{"compound": "single Mn adatom on F-terminated Si(111) (one F per surface Si atom)", "method": "PBEsol", "remark": "the same calculation in r2SCAN+rVV10 missed its lab check on metal adatoms; functionals disagree on its spin; an idealized termination", "E_ad, free-atom reference (negative for exothermic adsorption) [eV]": -1.350}